1. NbNS4 (space group P-1): r2SCAN+rVV10 E_form -0.6 eV/atom
2. Ta₄Ni₅Si₃ (space group Amm2): DFT-PBE E_form -0.6 eV/atom
3. CuAu₂RhO₄ (space group C2/m): DFT-r2SCAN E_form -0.6 eV/atom
4. K₂CuAlP₂ (space group P4₂/m): DFT-HSE06 E_form -0.5 eV/atom
5. LiSc₂I₆ (space group P-31m): r2SCAN+rVV10 E_form -1.4 eV/atom
6. BaFe₂Se₂S₂ (space group Cm): DFT-r2SCAN E_form -1.1 eV/atom
7. HfV₂ (space group I4₁/amd), spin-restricted: DFT-r2SCAN E_form 0.1 eV/atom
8. Sr2CaWO6 (space group C2/m): DFT-r2SCAN E_form -3.0 eV/atom
9. ThIr₂Al₂ (space group P4/nmm): DFT-r2SCAN E_form -1.0 eV/atom
10. rubidium tetrafluoroborate (RbBF₄) (space group I-4): DFT-r2SCAN E_form -3.2 eV/atom [experiment: RbBF4 (Pnma): formation enthalpy -1880 kJ/mol]
11. hexagonal MnNiSi: DFT-r2SCAN E_form -0.5 eV/atom
12. SrMgCo₂O₆ (space group C2/c): r2SCAN+U E_form -1.8 eV/atom
13. Cs2BiInCl6 (space group C2/m): HSEsol E_form -1.5 eV/atom
14. FeRuTe₄ (space group P2/m): DFT-r2SCAN E_form -0.2 eV/atom
15. calcium zinc oxysulfide (CaZnOS) (space group P6₃mc): DFT-HSE06 E_form -2.0 eV/atom
16. CsScS2 (space group I-42d): DFT-HSE06 E_form -1.8 eV/atom